Calculated properties

## non-crystalline Ga-Zn oxide of metal composition Ga:Zn = 5:1, O atom (bonded to 2 Ga and 1 Zn; 3.55 Å from the defect) at an O vacancy holding two H (charge +2; as one H on metal and a hydroxyl; the missing O was bonded to 3 Ga; nearest metals Ga at 1.9 Å, Ga at 2.0 Å, Ga at 2.1 Å, Zn at 3.0 Å and Ga at 3.1 Å)
HSE06 on r²SCAN geometries results
remark: such values missed their lab check; a learned potential made the glass; the sign means little, as η is near 1
¹⁷O C_Q: 4.71 MHz

## theta-aluminum oxide (space group C2/m), substitutional Hf on the Al site (Hf_Al), charge 0, spin 1/2, on the Al site with 6 O at a mean 1.93 Å, about Cs symmetry, nucleus: O with 3 Al at 1.78 to 1.84 Å, 3.15 Å from the atom with the most spin
r²SCAN on HSE06 geometries results
eQV_zz/h at the ¹⁷O nucleus: 3.32 MHz
spin-up minus spin-down electron count in the atom's Voronoi cell: 0.082 electrons

## Al(111) (clean surface), F atom (in F5W; bonded to W, and to Al of the surface; one of 3 alike) of the adsorbed product of the step WF6 → WF5* + F*, coverage 0.91 per nm²
r²SCAN on r²SCAN+rVV10 geometries results
remark: the product may have lower forms
ground-state q_Bader(F): -0.81 e
Bader charge on F in the core-hole state, including the charge of the hole: -0.09 e
number of electrons gained by the adsorbate on core-hole formation from Bader analysis, which overestimates the charge transfer: 0.65
full span of initial-state F 1s XPS shifts within the set of like atoms (highest − lowest): 0.40 eV

## 2H-tungsten diselenide, H interstitial complexed with substitutional Nb on the W site (Hᵢ–Nb_W), 2H polytype, at the measured lattice, charge 0, C2v symmetry
r2SCAN results
average H–W bond length over 2 bonds to the defect H: 1.890 Å
net spin magnetic moment: 0 μB

## wurtzite AlN (space group P63mc), Mg on Al's site next to a vacancy of N, charge -1, spin 1/2, about Cs symmetry, nucleus: Al with 3 N at 1.90 Å, with the most spin
DD-PBE0 on HSE06 geometries results
remark: the sign means little, as η is near 1
²⁷Al quadrupolar coupling constant: 3.12 MHz

## non-crystalline In-Ga oxide of metal composition In:Ga = 1:1, O atom (bonded to 3 In and 1 Ga at 2.03 to 2.32 Å), defect-free, quenched sample 8
HSE06 on r²SCAN geometries results
remark: such values missed their lab check; a learned potential made the glass
¹⁷O C_Q: -3.20 MHz

## reaction Mo(PhEt)2* + O* → Mo(PhEt)* + cyclo[C(CH2CH3)(O)CHCHCHCHCH]* on Mo(110) precovered with 9.1 O per nm², 1.75 nm² cell, PhEt: ethylbenzene
rev-vdW-DF2 results
remark: this method missed its lab check on clean surfaces' barriers; includes a transfer of charge that depends on the cell, and is probably overstated; the path may rise further; only an estimate, as no saddle converged
barrier height from the separately adsorbed reactants: 1.64 eV

## non-crystalline In-Ga oxide of metal composition In:Ga = 1:2, O atom (bonded to 1 In and 2 Ga; 3.57 Å from the defect) at interstitial H (charge -1; as H on metal; nearest metals Ga at 1.7 Å, In at 1.9 Å, Ga at 3.0 Å, Ga at 3.3 Å and In at 3.3 Å)
r2SCAN results
remark: such values missed their lab check; a learned potential made the glass; usually not the lowest form at this charge
¹⁷O C_Q: 4.99 MHz
ηQ: 0.40

## SiHCl₃* → SiHCl₂* + Cl* on CsCl-type RuSi(110), Ru/Si termination, 16.5 Ru per nm² precoverage, 0.97 nm² cell
rev-vdW-DF2 results
remark: not checked against measurements; the program warned about an electronic state; an adsorbed state may be short-lived; it may split as it lands; the surface itself rearranges
energy change of the surface reaction, each species adsorbed on its own: -2.54 eV

## equilibrium [La(HSO₄)(H₂O)₇]²⁺ + H₂O ⇌ [La(SO₄)(H₂O)₈]⁺ + H⁺ in aqueous solution, ligand, in any protonation state: sulfate
r²SCAN-D4/SMD//B3LYP-D4 with no outer waters and a literature proton hydration energy results
remark: the same calculation in ωB97M-V/SMD missed its lab check; the method's mean absolute error on like measurements is 4.0 log units
pK_a at 25 °C: -0.8

## amorphous mixed oxide of indium, gallium and zinc in the atomic proportions 2:1:1, 18 O atoms (those within 4 Å of the defect) at an O vacancy with one H 2.1 Å away (charge -1; as H on metal; the missing O was bonded to 2 In and 1 Ga; the metals nearest to the vacant site are Ga at 1.5 Å, In at 1.7 Å, In at 2.3 Å, Ga at 3.8 Å and In at 3.9 Å)
r2SCAN results
remark: not checked against measurements; a learned potential made the glass; metals trap two of the electrons, and in HSE06 such forms are almost never as stable as charge +1; without the cell's charged background, about 0.2 eV higher per unit of positive charge
mean initial-state ΔEB(O 1s) relative to the same atoms with no defect: -0.09 eV

## bixbyite In2O3 (space group Ia-3), Os on In's site, on the In site with 6 O neighbours at a mean 2.18 Å, net spin 2 μB at charge +3 and 3 μB at charge +2, in a metastable form at charge +3
DD-r²SCAN results
remark: the host also self-traps holes; such barriers missed their lab check, and real ones can be far lower
classical barrier for hole capture at charge state +2 (configuration-coordinate diagram): 0.02 eV
Eb (Marcus), hole capture, q = +2: 0.03 eV

## ordered Mg₀.₅Zn₀.₅Se (space group P-4m2), substitutional Ge on the Se site (Ge_Se), an ordered alloy
r²SCAN+rVV10 results
remark: this charge state isn't settled
germanium Bader net charge at a total defect charge of +4: 0.57 e
germanium Bader net charge at a total defect charge of +2: 0.31 e
germanium Bader net charge at a total defect charge of +1: -0.58 e
germanium Bader net charge at a total defect charge of 0: -0.84 e
germanium Bader net charge at a total defect charge of -1: -1.19 e

## Pt (platinum) (space group Fm-3m), S on Pt's site at the top of the slip by 1/6[11-2] on (111)
RPBE on r²SCAN geometries results
remark: not checked against measurements; a lower structure may be missing
segregation energy at the site closest to the fault plane (negative = bound): -0.262 eV

## amorphous In-Ga oxide (In:Ga = 2:1), O atom (bonded to 1 In and 2 Ga at 1.83 to 2.15 Å), defect-free, quenched sample 5
r2SCAN results
remark: such values missed their lab check; a learned potential made the glass; the sign means little, as η is near 1
¹⁷O C_Q: -4.17 MHz
ηQ: 0.91

## the reaction Al(CH3)2Cl* → Al(CH3)Cl* + CH3* on Al/Sc-terminated Al3Sc(111) precovered with 7.7 Br per nm², 1.16 nm² cell
harmonic transition-state theory on rev-vdW-DF2 results
remark: this method missed its lab check on clean surfaces' barriers; may be too fast, as any rise to the separated fragments isn't counted
log10(k1/s⁻¹), forward step, T = 200 °C: -9.2
log10(k1/s⁻¹), forward step, T = 300 °C: -5.8
log10(k1/s⁻¹), forward step, T = 400 °C: -3.5
log10 of the reactive uptake coefficient at 300 °C, excluding site blocking by the layer: -18.7